Crystal	System	Theory	Remark	Electron affinity χ [eV]
SnGeSeTe	2D slab, +1.6% in-plane uniaxial strain perpendicular to the shortest lattice vector	DFT-PBE	doubtful	3.27
GaSe	2D slab	DFT-PBEsol	-	3.78
GaN	2D slab	DFT-PBE	-	3.14
W2S3Se	2D slab, +1% uniaxial strain along the shortest lattice vector	DFT-r2SCAN	doubtful	3.59